First-principles data

Compound  Symmetry  System  Functional  Remark  Average electron effective mass [m_e]
orthorhombic Pt3Cs2S2Se2  Fmm2, no. 42  (001) plane strained biaxially by -2%  PBE  doubtful  1.01
LaSi2TaO8  I-4m2  -  r2SCAN  doubtful  2.48
tetragonal TiZrSr3O7  I4mm, no. 107  -  PBEsol  -  0.66
orthorhombic Zr2SrBaO6  Amm2, no. 38  +1% (001) biaxial strain, out-of-plane dimension fixed  PBEsol  -  0.52
HfZr3O8  C222  +3% biaxial strain in the (100) plane  r2SCAN  -  0.69
monoclinic MoHfGaAlO8  Cm, no. 8  -  r2SCAN  -  2.01
rhombohedral AlGaSc2O6  R3, no. 146  -  PBEsol  -  0.69
trigonal InSc2N3  P-3m1, no. 164  (10-10) plane strained biaxially by +1%  r2SCAN  doubtful  0.57
cubic perovskite rubidium lead iodide  -  -  MS2  -  0.16
A-type yttria  P-3m1, no. 164  -  PBEsol  -  0.79
orthorhombic Zr3CaBa2O9  Cmmm, no. 65  -  LDA  -  0.48
monoclinic Hf2N2O  C2/c, no. 15  -  rSCAN  -  0.78
tetragonal Ti2CaSr2O7  I4mm, no. 107  -  PBE  -  0.61
rhombohedral GaInAl2O6  R3, no. 146  2 GPa  BLYP+D3  -  0.28
orthorhombic HgMgCa2N2I2  Cmm2, no. 35  -  PBEsol+D3  -  0.37
triclinic SnMg4GeSi2O12  P1, no. 1  (100) plane strained biaxially by +2%  PBEsol  -  0.47
orthorhombic CaSrGe  Pnma, no. 62  -  PBE  -  0.23
tetragonal ZrSi5N8  I-4, no. 82  -  GFN1-xTB (tight binding)  -  4.13
SrPbTi2O6  P4/mmm  -  r2SCAN  doubtful  0.67
triclinic Zr2Br5Cl3  P1, no. 1  (010) plane strained biaxially by -2.4%  PBE+D3(BJ)  -  2.83
KCrAs2O7  C2  -3% biaxial strain in the (001) plane  PBEsol  doubtful: the cells may differ in a second way, such as a distortion that only some of them made, so their differences needn't come from the stated change  0.72
rutile-type vanadium(II) fluoride  -  (001) plane strained biaxially by -1%  PBE+U  -  0.55
tetragonal Ge5SiN8  I-4, no. 82  (001) plane strained biaxially by +1%  PBE+D3(BJ)  -  0.24
monoclinic Al2GaScO6  Cm, no. 8  -  PBE  -  0.40